Relaxed structures from a DFT study of an O vacancy near the interface of amorphous ZrO2 on amorphous Al2O3

They can include metastable forms and reference structures, such as a clean host or a free molecule. Learned potentials proposed many of the starting structures, and made any amorphous part.

A periodic cell (Al52O157Zr40, charge +2), relaxed in HSE06:
249
Lattice="11 0 0 0 11 0 0 0 23.5601" pbc="T T T"
O 0.677 4.513 0.141
Al 3.24 7.144 0.075
Zr 10.995 6.555 0.16
Zr 4.607 2.291 0.415
Zr 1.079 9.459 0.389
O 9.592 3.083 0.519
O 2.28 0.145 0.581
O 3.702 5.436 0.558
O 7.048 7.248 0.57
Zr 8.094 1.803 0.805
Zr 4.433 9.997 0.994
O 10.056 8.267 1.099
Zr 8.015 8.904 1.097
O 1.629 7.549 1.25
O 4.334 7.8 1.409
O 8.507 10.948 1.458
O 7.416 5.002 1.602
O 0.84 1.941 1.663
O 6.249 9.804 1.758
Zr 5.315 5.841 1.881
O 4.296 1.157 1.996
O 4.995 3.738 1.993
Zr 10.974 3.792 2.131
O 10.216 5.85 2.129
O 0.802 9.747 2.413
O 6.93 1.693 2.595
O 3.355 9.918 2.684
Zr 2.08 0.603 2.751
O 1.59 4.305 3.047
Zr 10.66 7.982 3.078
Zr 2.961 7.995 3.229
O 8.419 8.959 3.168
Zr 8.265 5.344 3.371
O 3.905 6.215 3.373
Zr 7.303 10.813 3.361
O 6.628 6.66 3.464
Zr 5.123 2.493 3.575
O 9.465 3.575 3.555
O 1.302 6.997 3.874
O 3.295 1.598 4.155
O 6.987 3.991 4.347
O 8.905 0.64 4.351
O 0.922 0.758 4.402
O 9.364 6.93 4.411
Zr 2.55 5.093 4.538
O 6.127 9.678 4.609
O 4.356 4.043 4.663
Zr 7.43 7.988 4.923
O 10.961 8.913 4.946
Zr 8.367 2.518 5.011
O 6.395 1.556 5.12
O 3.458 8.514 5.118
Zr 10.4 10.771 5.511
O 1.777 3.469 5.62
Zr 2.243 1.461 5.916
O 7.46 6.061 5.907
O 8.636 9.385 5.853
Zr 5.693 4.923 6.019
Zr 10.815 7.175 6.148
O 10.13 1.952 6.236
O 1.548 5.99 6.223
Zr 4.683 9.444 6.325
O 10.166 5.18 6.356
O 4.051 0.494 6.471
O 4.131 6.052 6.534
O 1.225 10.857 6.661
O 6.435 8.396 6.753
O 7.964 3.296 6.858
Zr 5.783 1.454 7.138
O 4.881 3.3 7.103
Zr 0.757 4.167 7.206
O 7.743 0.781 7.485
O 1.056 8.15 7.53
Zr 8.452 5.234 7.578
Zr 7.77 9.721 7.625
O 9.923 10.579 7.62
Zr 2.808 6.951 7.792
O 9.449 7.28 7.764
O 1.683 2.355 7.882
O 6.413 5.125 8.038
O 5.726 10.504 8.047
Zr 9.441 1.736 8.097
O 3.753 8.727 8.085
Zr 0.756 9.985 8.399
O 10.13 3.709 8.513
O 1.578 5.408 8.61
O 5.649 2.083 9.123
Zr 5.018 4.07 9.053
O 2.385 10.874 9.202
O 4.11 5.989 9.501
O 8.402 9.257 9.501
O 10.878 0.923 9.57
O 8.654 5.619 9.591
Zr 4.341 10.299 9.799
Zr 2.026 1.875 9.85
O 8.432 2.426 9.903
O 3.192 3.595 9.916
Zr 9.564 7.461 9.911
O 0.14 8.887 10.135
O 2.264 7.342 10.336
O 5.722 8.631 10.275
Zr 9.642 4.077 10.598
Zr 2.118 5.282 10.563
O 0.834 3.638 10.699
O 5.984 0.059 10.759
Zr 6.719 1.929 10.859
O 5.906 3.901 10.911
O 3.577 1.07 11.021
Zr 4.432 7.274 11.034
O 10.726 6.037 11.1
Zr 7.289 9.551 11.2
O 3.518 9.178 11.333
Zr 10.274 0.609 11.515
O 8.502 7.813 11.573
O 8.24 0.438 11.819
O 1.236 1.318 11.804
Zr 1.512 8.789 11.751
O 10.082 2.567 12.06
O 8.32 4.461 12.127
O 6.184 6.544 12.129
Al 6.587 4.816 12.224
O 3.296 5.904 12.212
Al 0.796 3.039 12.411
O 10.947 9.976 12.467
Al 2.851 1.094 12.71
O 6.614 2.166 12.883
Al 10.772 6.177 12.902
O 1.141 7.334 13.084
Al 7.585 7.309 13.109
O 0.596 4.639 13.232
O 7.076 9.091 13.157
O 2.254 2.804 13.445
O 2.149 10.42 13.413
Al 8.214 1.398 13.536
O 4.324 0.616 13.669
O 9.131 6.289 13.681
O 9.889 0.747 13.846
Al 2.885 6.522 13.857
O 6.657 4.633 13.995
O 3.623 8.173 14.054
Al 8.43 4.57 14.163
Al 0.386 10.675 14.172
Al 5.671 1.553 14.268
O 8.76 2.856 14.449
Al 3.668 10.018 14.403
O 7.077 0.487 14.643
O 4.453 5.871 14.649
Al 1.569 4.004 14.837
Al 6.916 9.726 14.813
O 6.834 7.292 14.87
O 0.874 1.184 15.15
Al 10.267 2.11 15.179
O 2.002 5.753 15.228
Al 4.985 7.557 15.16
Al 5.456 4.604 15.284
O 5.245 9.482 15.348
O 5.277 2.799 15.487
O 10.836 9.633 15.464
O 10.9 3.787 15.564
O 8.239 9.18 15.837
O 3.156 10.819 15.911
O 8.449 5.182 15.967
O 2.477 3.156 16.144
Al 8.213 7.317 16.098
Al 2.254 1.327 16.224
O 9.981 7.064 16.384
O 9.606 1.189 16.519
Al 10.25 5.166 16.628
Al 9.318 10.393 16.602
Al 0.051 8.43 16.734
O 4.365 7.376 16.805
O 5.862 4.86 17.039
Al 2.251 6.221 16.984
Al 4.342 10.34 17.215
Al 5.512 2.425 17.29
O 1.639 7.898 17.337
O 5.306 0.755 17.464
O 7.255 2.846 17.513
Al 7.65 4.65 17.511
O 0.716 5.499 17.543
O 7.355 7.153 17.668
Al 8.483 1.636 17.773
O 8.014 10.956 17.84
O 2.48 1.531 17.934
O 10.333 9.661 17.864
Al 2.552 3.37 17.96
Al 5.617 7.633 17.99
O 9.577 4.372 18.125
O 3.196 5.169 18.051
O 5.53 9.358 18.182
O 2.949 10.073 18.377
O 4.406 3.164 18.565
Al 4.904 4.975 18.621
Al 2.126 8.648 18.879
Al 6.866 10.235 18.92
O 1.166 3.536 19.127
Al 0.147 5.03 19.223
O 7.593 5.105 19.25
O 9.091 2.054 19.339
O 5.31 6.584 19.345
Al 2.654 0.502 19.45
Al 7.974 6.949 19.475
Al 10.68 10.367 19.457
O 0.832 0.636 19.748
O 9.701 6.869 19.685
O 7.598 8.827 19.721
Al 8.794 3.836 19.786
O 0.684 8.98 19.864
O 1.103 6.241 20.163
O 3.045 7.911 20.155
O 6.667 0.419 20.296
Al 0.974 2.311 20.393
O 5.314 4.438 20.444
O 2.727 1.999 20.469
Al 3.946 3.222 20.581
Al 10.985 7.547 20.612
O 9.421 10.774 20.594
Al 8.229 1.275 20.734
O 10.246 4.229 20.739
O 3.725 10.628 20.748
Al 2.668 6.312 21.004
O 7.824 3.048 21.082
Al 5.672 6.083 21.179
O 7.228 6.949 21.209
O 2.956 4.533 21.349
Al 7.197 8.69 21.432
Al 3.93 8.877 21.384
Al 5.234 0.295 21.453
O 5.034 2.24 21.604
O 5.617 9.373 21.749
Al 6.349 3.474 21.84
O 4.282 6.961 21.941
O 0.412 2.4 22.101
O 0.013 8.061 22.325
Al 9.475 10.61 22.341
O 8.413 0.996 22.509
Al 10.304 3.846 22.548
O 6.321 5.075 22.607
O 8.346 9.282 22.638
O 1.903 6.349 22.652
O 9.366 5.498 22.961
O 3.058 8.937 23.038
Al 2.451 4.561 23.114
O 10.999 10.94 23.115
O 5.047 0.391 23.234
O 2.727 2.79 23.442
Al 1.236 1.537 23.493
O 6.553 2.716 23.509
Al 7.691 5.72 23.513

A periodic cell (Al52O157Zr40, charge +1, net moment 1 μB), relaxed in HSE06:
249
Lattice="11 0 0 0 11 0 0 0 23.5601" pbc="T T T"
O 0.679 4.508 0.137
Al 3.247 7.14 0.071
Zr 0.001 6.551 0.161
Zr 4.605 2.282 0.423
Zr 1.079 9.456 0.391
O 9.588 3.08 0.515
O 3.706 5.427 0.549
O 2.275 0.144 0.582
O 7.068 7.242 0.563
Zr 8.092 1.799 0.813
Zr 4.435 9.993 0.999
O 10.064 8.265 1.089
Zr 8.023 8.899 1.086
O 1.642 7.544 1.237
O 4.34 7.791 1.405
O 8.516 10.945 1.448
O 7.409 4.989 1.622
O 0.83 1.938 1.67
O 6.258 9.798 1.74
Zr 5.305 5.827 1.893
O 4.309 1.133 1.995
O 4.985 3.721 1.998
Zr 10.955 3.798 2.14
O 10.219 5.849 2.122
O 0.792 9.738 2.408
O 6.93 1.677 2.599
O 3.341 9.907 2.674
Zr 2.068 0.596 2.758
O 1.571 4.304 3.046
Zr 10.636 7.98 3.083
Zr 2.942 7.98 3.218
O 8.425 8.944 3.154
Zr 8.234 5.328 3.416
O 3.884 6.196 3.362
Zr 7.304 10.796 3.36
O 6.604 6.655 3.455
Zr 5.113 2.475 3.591
O 9.447 3.564 3.561
O 1.278 6.994 3.869
O 3.262 1.615 4.131
O 6.959 3.963 4.347
O 8.903 0.621 4.351
O 0.924 0.709 4.426
O 9.351 6.917 4.407
Zr 2.541 5.074 4.548
O 6.122 9.655 4.578
O 4.342 4.029 4.666
Zr 7.418 7.98 4.926
Zr 8.345 2.49 5.026
O 10.941 8.902 4.95
O 6.373 1.543 5.132
O 3.439 8.499 5.09
Zr 10.383 10.756 5.536
O 1.767 3.447 5.61
O 8.611 9.383 5.843
Zr 2.232 1.432 5.933
O 7.459 6.027 5.861
Zr 5.669 4.915 6.029
Zr 10.811 7.142 6.138
O 10.122 1.927 6.237
O 1.545 5.967 6.215
O 10.166 5.152 6.335
Zr 4.658 9.428 6.31
O 4.037 0.442 6.371
O 4.122 6.062 6.515
O 6.421 8.378 6.737
O 1.215 10.843 6.727
O 7.976 3.292 6.855
O 4.838 3.288 7.115
Zr 5.729 1.431 7.173
Zr 0.755 4.139 7.208
O 7.726 0.788 7.455
O 1.036 8.114 7.512
Zr 8.453 5.216 7.568
Zr 7.736 9.731 7.621
O 9.873 10.561 7.624
O 9.431 7.239 7.747
Zr 2.795 6.953 7.802
O 1.659 2.325 7.861
O 6.406 5.128 8.01
O 3.72 8.744 8.049
O 5.714 10.495 8.024
Zr 9.423 1.728 8.105
Zr 0.68 9.918 8.427
O 10.116 3.713 8.508
O 1.586 5.383 8.593
O 5.87 2.165 9.1
Zr 5.041 4.048 9.066
O 4.133 5.973 9.489
O 8.369 9.252 9.488
O 10.852 0.906 9.552
O 8.607 5.58 9.588
O 2.167 10.613 9.559
Zr 2.092 1.776 9.808
Zr 4.307 10.36 9.804
O 3.229 3.571 9.914
Zr 9.493 7.433 9.914
O 8.519 2.38 9.971
O 0.065 8.764 10.102
O 2.294 7.351 10.245
O 5.746 8.645 10.261
Zr 2.183 5.268 10.528
Zr 9.674 4.099 10.607
O 6.011 0.095 10.728
O 0.854 3.689 10.685
Zr 6.767 1.944 10.897
O 5.903 3.9 10.95
Zr 4.461 7.296 11.013
O 3.616 1.043 11.074
O 10.659 6.044 11.103
Zr 7.281 9.576 11.202
O 3.558 9.138 11.4
Zr 10.274 0.703 11.502
O 8.472 7.834 11.591
Zr 1.526 8.837 11.629
O 1.264 1.372 11.794
O 8.243 0.457 11.864
O 10.133 2.635 12.109
O 8.319 4.457 12.147
O 6.185 6.552 12.143
Al 6.588 4.827 12.242
O 3.3 5.95 12.198
Al 0.856 3.092 12.389
O 10.968 10.043 12.388
Al 2.855 1.106 12.724
O 6.614 2.167 12.928
Al 10.786 6.22 12.888
O 1.151 7.394 13.015
Al 7.571 7.33 13.117
O 0.645 4.696 13.226
O 7.038 9.109 13.168
O 2.146 10.447 13.417
O 2.285 2.841 13.456
Al 8.203 1.386 13.576
O 4.323 0.621 13.701
O 9.136 6.311 13.688
Al 2.863 6.565 13.835
O 9.884 0.753 13.862
O 6.662 4.649 14.014
Al 8.441 4.575 14.15
O 3.608 8.192 14.116
Al 0.393 10.688 14.134
Al 5.667 1.554 14.295
Al 3.647 10.028 14.411
O 8.753 2.86 14.47
O 7.069 0.483 14.689
O 4.443 5.878 14.651
Al 1.579 4.039 14.826
Al 6.902 9.718 14.835
O 6.823 7.315 14.886
O 0.883 1.203 15.133
Al 10.279 2.124 15.164
O 1.998 5.794 15.226
Al 4.966 7.557 15.181
Al 5.45 4.613 15.287
O 5.234 9.496 15.404
O 10.846 9.645 15.438
O 5.271 2.807 15.508
O 10.904 3.812 15.543
O 8.25 9.183 15.836
O 3.15 10.836 15.92
O 8.457 5.203 15.969
O 2.471 3.183 16.145
Al 8.223 7.316 16.094
Al 2.255 1.348 16.214
O 9.994 7.078 16.385
O 9.628 1.205 16.52
Al 10.262 5.18 16.62
Al 9.332 10.409 16.582
Al 0.064 8.448 16.714
O 4.356 7.365 16.83
O 5.868 4.872 17.043
Al 2.268 6.238 16.981
Al 4.363 10.335 17.192
Al 5.518 2.426 17.3
O 1.643 7.911 17.336
O 5.316 0.755 17.482
O 7.262 2.854 17.515
Al 7.657 4.659 17.506
O 0.73 5.505 17.54
O 7.362 7.158 17.669
Al 8.497 1.647 17.767
O 10.351 9.68 17.846
O 8.026 10.966 17.83
O 2.483 1.547 17.927
Al 2.55 3.384 17.958
Al 5.624 7.634 17.997
O 9.589 4.38 18.12
O 3.201 5.176 18.058
O 5.539 9.357 18.188
O 2.965 10.078 18.371
O 4.412 3.171 18.57
Al 4.91 4.981 18.622
Al 2.135 8.658 18.875
Al 6.875 10.245 18.909
O 1.168 3.541 19.13
Al 0.151 5.037 19.217
O 7.603 5.111 19.246
O 9.098 2.061 19.337
O 5.315 6.586 19.35
Al 2.667 0.508 19.436
Al 10.686 10.374 19.447
Al 7.986 6.956 19.469
O 0.843 0.639 19.74
O 9.712 6.87 19.68
O 7.619 8.841 19.712
Al 8.8 3.842 19.784
O 0.687 8.985 19.857
O 1.112 6.243 20.159
O 3.047 7.916 20.154
O 6.675 0.423 20.292
Al 0.984 2.31 20.392
O 5.324 4.441 20.449
O 2.736 2 20.463
Al 3.957 3.222 20.576
Al 10.996 7.55 20.609
O 9.432 10.786 20.59
Al 8.234 1.282 20.731
O 10.249 4.236 20.74
O 3.73 10.631 20.743
Al 2.676 6.311 21.001
O 7.827 3.052 21.079
Al 5.686 6.086 21.181
O 7.234 6.958 21.192
O 2.961 4.529 21.345
Al 5.239 0.297 21.448
Al 7.206 8.697 21.419
Al 3.935 8.881 21.381
O 5.042 2.239 21.598
O 5.625 9.374 21.734
Al 6.354 3.474 21.845
O 4.289 6.958 21.937
O 0.415 2.398 22.098
O 0.021 8.057 22.321
Al 9.477 10.618 22.338
O 8.414 1.001 22.506
Al 10.306 3.846 22.548
O 6.341 5.077 22.605
O 1.909 6.344 22.646
O 8.353 9.286 22.626
O 9.368 5.492 22.964
O 3.066 8.936 23.034
Al 2.452 4.555 23.111
O 0 10.94 23.113
O 5.043 0.386 23.227
O 2.727 2.784 23.443
Al 1.232 1.536 23.5
O 6.55 2.713 23.511
Al 7.702 5.702 23.541

A periodic cell (Al52O157Zr40, charge +1, net moment 1 μB), relaxed in HSE06:
249
Lattice="11 0 0 0 11 0 0 0 23.5601" pbc="T T T"
Al 3.278 7.136 0.072
O 0.704 4.51 0.152
Zr 0.021 6.556 0.163
Zr 4.62 2.255 0.411
Zr 1.106 9.467 0.386
O 9.61 3.083 0.522
O 7.1 7.25 0.51
O 2.297 0.152 0.575
O 3.729 5.419 0.552
Zr 8.119 1.802 0.791
Zr 4.474 9.982 1.013
O 10.094 8.27 1.078
Zr 8.05 8.89 1.07
O 1.657 7.562 1.254
O 4.375 7.768 1.41
O 8.553 10.946 1.429
O 7.432 4.992 1.584
O 0.865 1.945 1.674
O 6.299 9.79 1.737
Zr 5.346 5.79 1.878
O 4.338 1.096 1.986
O 5.003 3.683 1.988
O 10.234 5.848 2.119
Zr 0.016 3.805 2.161
O 0.776 9.803 2.388
O 6.969 1.657 2.585
O 3.339 9.874 2.667
Zr 2.087 0.584 2.757
O 1.608 4.303 3.113
Zr 10.689 8.024 3.071
O 8.491 8.959 3.131
Zr 3.009 7.936 3.22
Zr 7.408 10.801 3.348
Zr 8.296 5.353 3.366
O 3.957 6.147 3.373
O 6.683 6.698 3.388
Zr 5.173 2.419 3.572
O 9.497 3.589 3.562
O 1.32 7.045 3.869
O 3.332 1.54 4.147
O 6.986 3.966 4.239
O 8.987 0.67 4.311
O 0.968 0.758 4.441
O 9.411 6.955 4.396
O 6.149 9.666 4.521
Zr 2.659 5.032 4.604
O 4.418 3.943 4.676
Zr 7.485 7.974 4.893
O 10.981 8.944 4.949
Zr 8.391 2.519 5.02
O 3.53 8.464 5.089
O 6.446 1.531 5.156
Zr 10.438 10.794 5.532
O 1.855 3.429 5.678
O 7.51 6.037 5.786
O 8.632 9.474 5.778
Zr 2.32 1.431 5.949
Zr 5.835 4.782 5.984
Zr 10.869 7.174 6.121
O 1.576 5.956 6.17
Zr 4.793 9.494 6.173
O 10.072 2.001 6.269
O 10.186 5.182 6.309
O 4.125 0.493 6.467
O 4.144 5.916 6.458
O 7.702 3.448 6.716
O 6.496 8.389 6.682
O 1.288 10.865 6.72
O 4.891 3.278 7.164
Zr 0.733 4.145 7.202
Zr 5.892 1.492 7.261
O 1.129 8.126 7.468
O 7.866 0.828 7.562
Zr 8.491 5.255 7.559
Zr 7.838 9.732 7.604
O 9.984 10.503 7.616
Zr 2.876 6.899 7.68
O 9.454 7.279 7.718
O 1.546 2.315 7.924
O 3.822 8.715 7.94
O 5.848 10.474 7.947
O 6.433 5.265 8
Zr 9.62 1.635 8.241
O 10.027 3.748 8.442
Zr 0.808 9.926 8.446
O 1.55 5.447 8.548
Zr 5.084 4.199 9.02
O 5.996 2.299 9.193
O 4.084 6.05 9.451
O 8.401 9.262 9.492
Zr 4.371 10.014 9.534
O 2.385 10.729 9.493
O 0.029 0.762 9.573
O 8.622 5.604 9.581
O 3.217 3.619 9.746
Zr 2.086 1.846 9.849
Zr 9.526 7.451 9.927
O 8.929 2.171 10.092
O 0.13 8.774 10.067
O 5.785 8.507 10.214
O 2.28 7.38 10.342
Zr 2.147 5.315 10.485
Zr 9.585 4.045 10.619
O 0.862 3.671 10.661
O 5.839 10.95 10.721
O 5.631 4.014 11.036
Zr 5.578 1.874 11.13
O 10.68 6.05 11.1
Zr 4.432 7.303 11.085
Zr 7.3 9.606 11.202
O 3.648 1.555 11.384
O 3.58 9.169 11.389
Zr 10.161 0.838 11.494
O 8.482 7.845 11.594
Zr 1.514 8.871 11.693
O 1.246 1.408 11.811
O 8.218 0.332 11.941
O 8.24 4.462 12.119
O 10.155 2.733 12.239
O 3.257 5.897 12.206
O 6.16 6.566 12.185
Al 6.522 4.837 12.258
O 10.937 10.092 12.328
Al 0.861 3.158 12.405
Al 2.728 1.195 12.911
O 6.454 2.096 12.94
Al 10.765 6.237 12.883
Al 7.555 7.332 13.108
O 1.115 7.426 13.061
O 0.676 4.757 13.233
O 6.987 9.09 13.157
O 2.102 10.445 13.42
Al 8.096 1.344 13.523
O 2.219 2.876 13.549
O 9.105 6.291 13.679
O 4.241 0.637 13.798
O 9.82 0.765 13.842
Al 2.81 6.535 13.837
O 6.616 4.633 14.022
Al 8.395 4.557 14.141
O 3.571 8.172 14.098
Al 0.308 10.682 14.087
Al 5.612 1.518 14.418
O 8.639 2.828 14.448
Al 3.586 10.005 14.432
O 7.023 0.454 14.71
O 4.4 5.871 14.667
Al 6.86 9.681 14.83
Al 1.518 4.05 14.864
O 6.788 7.32 14.896
O 0.836 1.187 15.103
Al 10.203 2.117 15.107
Al 4.927 7.547 15.182
Al 5.418 4.62 15.304
O 1.964 5.791 15.256
O 5.182 9.487 15.405
O 10.793 9.636 15.408
O 5.22 2.83 15.546
O 10.819 3.816 15.503
O 8.213 9.172 15.84
O 3.056 10.778 15.948
O 8.411 5.2 15.969
Al 8.192 7.306 16.094
Al 2.176 1.312 16.24
O 2.381 3.161 16.182
O 9.965 7.072 16.381
O 9.593 1.207 16.495
Al 10.215 5.173 16.617
Al 9.301 10.409 16.559
Al 0.037 8.448 16.693
O 4.341 7.376 16.842
Al 2.218 6.223 17
O 5.838 4.877 17.062
Al 4.333 10.309 17.184
Al 5.48 2.428 17.321
O 1.611 7.902 17.337
O 5.26 0.757 17.388
O 7.225 2.845 17.538
Al 7.626 4.651 17.515
O 0.683 5.487 17.546
O 7.349 7.149 17.68
Al 8.477 1.645 17.756
O 10.337 9.691 17.823
O 8.006 10.963 17.826
O 2.447 1.523 17.947
Al 2.511 3.364 17.976
Al 5.613 7.633 18.003
O 9.547 4.359 18.11
O 3.166 5.169 18.068
O 5.541 9.362 18.194
O 2.962 10.059 18.395
O 4.375 3.161 18.586
Al 4.875 4.982 18.629
Al 2.117 8.643 18.875
Al 6.897 10.21 18.92
O 1.136 3.535 19.143
Al 0.116 5.038 19.23
O 9.098 2.044 19.325
O 7.586 5.103 19.257
O 5.294 6.584 19.357
Al 10.672 10.366 19.43
Al 2.652 0.49 19.455
Al 7.99 6.933 19.466
O 9.722 6.821 19.67
O 7.644 8.815 19.716
O 0.83 0.62 19.762
Al 8.783 3.821 19.777
O 0.659 8.968 19.838
O 1.107 6.224 20.171
O 3.026 7.911 20.168
O 6.671 0.408 20.28
Al 0.968 2.299 20.398
O 5.309 4.431 20.447
O 2.721 1.991 20.472
Al 3.942 3.211 20.581
Al 10.991 7.534 20.605
O 9.42 10.771 20.575
Al 8.231 1.267 20.716
O 10.225 4.216 20.744
O 3.725 10.623 20.757
Al 2.672 6.304 21.008
O 7.799 3.026 21.051
Al 5.687 6.075 21.173
O 7.244 6.939 21.193
Al 5.244 0.278 21.442
O 2.957 4.524 21.351
Al 7.22 8.676 21.425
Al 3.94 8.87 21.381
O 5.031 2.225 21.6
O 5.636 9.358 21.711
Al 6.344 3.462 21.834
O 4.297 6.952 21.936
O 0.426 2.405 22.109
O 0.032 8.048 22.311
Al 9.498 10.617 22.323
O 8.439 1.004 22.49
Al 10.323 3.847 22.557
O 6.346 5.064 22.595
O 8.371 9.288 22.615
O 1.928 6.347 22.662
O 9.396 5.494 22.955
O 3.095 8.931 23.046
Al 2.471 4.552 23.118
O 0.025 10.938 23.09
O 5.072 0.361 23.222
O 2.746 2.783 23.444
Al 1.252 1.541 23.499
O 6.561 2.699 23.498
Al 7.72 5.706 23.5

A periodic cell (Al52O157Zr40), relaxed in HSE06:
249
Lattice="11 0 0 0 11 0 0 0 23.5601" pbc="T T T"
Al 3.27 7.136 0.092
O 0.698 4.51 0.158
Zr 0.011 6.557 0.174
Zr 4.621 2.244 0.426
Zr 1.097 9.471 0.4
O 9.604 3.08 0.53
O 7.101 7.258 0.497
O 2.288 0.151 0.583
O 3.724 5.416 0.56
Zr 8.116 1.785 0.8
Zr 4.47 9.979 1.046
O 10.086 8.279 1.069
Zr 8.033 8.909 1.07
O 1.645 7.561 1.269
O 4.365 7.763 1.432
O 8.565 10.937 1.408
O 7.415 4.996 1.601
O 0.862 1.954 1.681
O 6.296 9.804 1.753
Zr 5.336 5.774 1.897
O 4.322 1.072 1.992
O 4.991 3.661 1.999
O 10.22 5.852 2.117
Zr 0.002 3.813 2.173
O 0.75 9.82 2.389
O 6.942 1.619 2.55
O 3.313 9.859 2.692
Zr 2.085 0.592 2.77
O 1.594 4.316 3.12
Zr 10.655 8.053 3.068
O 8.487 8.953 3.12
Zr 2.991 7.923 3.257
Zr 8.283 5.351 3.4
O 3.938 6.13 3.382
O 6.658 6.703 3.38
Zr 7.41 10.8 3.417
Zr 5.188 2.379 3.588
O 9.485 3.604 3.57
O 1.273 7.084 3.906
O 9.055 0.712 4.2
O 3.335 1.541 4.15
O 6.956 3.927 4.213
O 9.406 6.963 4.388
O 0.984 0.76 4.452
O 6.096 9.6 4.482
Zr 2.683 4.982 4.621
O 4.426 3.906 4.693
Zr 7.481 7.969 4.874
Zr 8.366 2.495 5.008
O 10.928 8.96 4.96
O 6.501 1.436 5.095
O 3.503 8.418 5.132
Zr 10.419 10.83 5.516
O 1.851 3.405 5.68
O 7.545 5.993 5.697
O 8.533 9.624 5.686
Zr 2.342 1.408 5.978
Zr 5.864 4.748 5.975
Zr 10.929 7.169 6.082
O 1.63 5.939 6.162
Zr 4.804 9.476 6.169
O 10.031 1.935 6.264
O 10.245 5.188 6.306
O 4.133 0.438 6.428
O 4.184 5.894 6.458
O 7.755 3.485 6.68
O 6.529 8.349 6.661
O 1.282 10.864 6.728
O 4.925 3.274 7.185
Zr 0.779 4.146 7.234
O 1.148 8.113 7.449
Zr 5.822 1.454 7.468
Zr 8.535 5.263 7.518
Zr 7.853 9.716 7.585
O 9.967 10.47 7.59
O 7.836 0.816 7.656
Zr 2.92 6.911 7.657
O 9.443 7.315 7.654
O 1.589 2.312 7.923
O 3.829 8.718 7.948
O 6.472 5.314 7.951
O 5.863 10.387 7.952
Zr 9.614 1.614 8.251
O 10.054 3.736 8.423
Zr 0.799 9.91 8.439
O 1.586 5.47 8.548
Zr 5.137 4.271 9.009
O 6.227 2.465 9.202
O 4.116 6.093 9.441
O 0.031 0.723 9.547
O 8.652 5.605 9.542
O 8.409 9.254 9.487
Zr 4.388 10.079 9.523
O 2.365 10.668 9.539
O 3.28 3.638 9.725
Zr 2.205 1.803 9.828
Zr 9.52 7.457 9.917
O 8.988 2.178 10.108
O 0.134 8.748 10.052
O 5.795 8.523 10.219
O 2.301 7.385 10.372
Zr 2.208 5.309 10.478
Zr 9.612 4.064 10.616
O 0.897 3.712 10.664
O 5.854 10.957 10.767
Zr 5.529 1.903 11.015
O 5.602 4.069 11.036
O 10.653 6.064 11.109
Zr 4.446 7.341 11.095
Zr 7.318 9.616 11.198
O 3.599 9.193 11.409
Zr 10.193 0.859 11.475
O 3.629 1.625 11.462
O 8.487 7.844 11.592
Zr 1.532 8.885 11.673
O 1.256 1.417 11.799
O 8.256 0.324 11.922
O 8.242 4.477 12.107
O 10.176 2.758 12.242
O 3.273 5.897 12.212
O 6.165 6.581 12.198
Al 6.519 4.846 12.253
O 10.943 10.092 12.313
Al 0.881 3.177 12.391
Al 2.709 1.206 12.941
O 6.434 2.079 12.87
Al 10.771 6.252 12.882
Al 7.561 7.341 13.107
O 1.125 7.438 13.06
O 0.68 4.774 13.243
O 7.001 9.095 13.162
O 2.09 10.445 13.434
Al 8.085 1.348 13.478
O 2.197 2.881 13.575
O 9.107 6.299 13.687
O 4.214 0.639 13.834
O 9.818 0.769 13.833
Al 2.798 6.54 13.831
O 6.615 4.627 14.017
Al 8.396 4.559 14.123
O 3.57 8.173 14.107
Al 0.297 10.677 14.075
Al 5.608 1.537 14.357
O 8.628 2.827 14.424
Al 3.576 10.006 14.442
O 7.013 0.469 14.685
O 4.394 5.869 14.672
Al 6.853 9.701 14.823
Al 1.504 4.057 14.868
O 6.781 7.314 14.899
O 0.826 1.179 15.109
Al 10.191 2.115 15.088
Al 4.924 7.544 15.182
Al 5.416 4.615 15.295
O 1.959 5.797 15.263
O 5.181 9.49 15.414
O 10.779 9.634 15.403
O 5.221 2.822 15.532
O 10.804 3.815 15.504
O 8.2 9.179 15.84
O 8.406 5.197 15.969
O 3.042 10.765 15.968
Al 8.182 7.31 16.09
Al 2.165 1.308 16.244
O 2.366 3.161 16.19
O 9.954 7.076 16.389
O 9.579 1.211 16.485
Al 10.205 5.172 16.617
Al 9.296 10.412 16.552
Al 0.03 8.451 16.692
O 4.33 7.375 16.843
Al 2.213 6.224 17.002
O 5.83 4.874 17.057
Al 4.326 10.305 17.191
Al 5.473 2.419 17.309
O 1.601 7.903 17.343
O 5.252 0.75 17.429
O 7.217 2.843 17.532
Al 7.616 4.648 17.508
O 0.674 5.489 17.548
O 7.34 7.149 17.678
Al 8.47 1.645 17.75
O 10.335 9.701 17.82
O 7.999 10.964 17.824
O 2.439 1.519 17.952
Al 2.505 3.361 17.98
Al 5.603 7.628 18.002
O 9.543 4.356 18.113
O 3.157 5.168 18.074
O 5.532 9.354 18.2
O 2.956 10.054 18.408
O 4.37 3.16 18.58
Al 4.867 4.976 18.627
Al 2.108 8.64 18.884
Al 6.885 10.214 18.917
O 1.128 3.533 19.148
Al 0.107 5.036 19.232
O 7.577 5.101 19.25
O 9.091 2.042 19.32
O 5.282 6.579 19.355
Al 10.665 10.367 19.432
Al 2.648 0.489 19.461
Al 7.984 6.933 19.46
O 9.716 6.814 19.668
O 7.645 8.819 19.71
O 0.825 0.619 19.77
Al 8.774 3.82 19.775
O 0.645 8.963 19.838
O 1.1 6.219 20.179
O 3.013 7.912 20.181
O 6.663 0.405 20.284
Al 0.963 2.299 20.404
O 2.716 1.993 20.473
O 5.3 4.429 20.45
Al 3.937 3.211 20.59
Al 10.981 7.528 20.609
O 9.415 10.773 20.576
Al 8.223 1.265 20.713
O 10.214 4.21 20.748
O 3.713 10.623 20.77
O 7.783 3.023 21.04
Al 2.665 6.303 21.021
Al 5.682 6.072 21.176
O 7.234 6.94 21.177
O 2.949 4.522 21.36
Al 7.216 8.676 21.419
Al 3.931 8.868 21.395
Al 5.237 0.272 21.451
O 5.024 2.22 21.606
O 5.631 9.354 21.7
Al 6.34 3.456 21.843
O 4.292 6.947 21.942
O 0.425 2.407 22.116
O 0.022 8.038 22.311
Al 9.49 10.62 22.327
O 8.436 1.011 22.485
Al 10.316 3.846 22.567
O 6.35 5.063 22.594
O 8.363 9.291 22.607
O 1.924 6.348 22.675
O 9.388 5.489 22.961
Al 2.466 4.549 23.13
O 3.093 8.927 23.06
O 0.024 10.937 23.084
O 5.064 0.347 23.23
Al 1.25 1.543 23.511
O 6.556 2.693 23.499
O 2.748 2.78 23.452
Al 7.715 5.702 23.521
